Simulation summary

When Rh on Zr's site in amorphous Ru50Zr50 (mean over sites) is calculated with RPBE on r2SCAN geometries (remark: not checked against measurements; a learned potential made the glass; some hops end in hardly any well; only 1 site gave a value; sites were chosen for an easy hop of the host's atom), the jump barrier into an adjacent zirconium vacancy is 0.40 eV.
When Ir_Zr substitutional defect in amorphous Ni50Zr50 (unweighted average over sites) is calculated with PBEsol on r2SCAN geometries (remark: not checked against measurements; a learned potential made the glass; only 1 site gave a value; sites were chosen for an easy hop of the host's atom), the jump barrier into an adjacent zirconium vacancy is 0.87 eV.
We ran DFT (r2SCAN) on Cu_Zr substitutional defect in amorphous ZrB2 (unweighted average over sites) (remark: not checked against measurements; a learned potential made the glass; some hops end in hardly any well; sites were chosen for an easy hop of the host's atom) and found that its jump barrier into an adjacent zirconium vacancy is 0.63 eV.